| formula | symmetry | case | method | surface formation energy [J/m^2] |
|---|---|---|---|---|
| VSb2O5 | Pnma | (011) surface, ending in O over Sb, O and VO | r2SCAN+U | 0.13 |
| triclinic Nd2(C2O4)3·6H2O | P-1 | (001) surface, outermost layer H, subsurface CO | r2SCAN+rVV10 | 0.98 |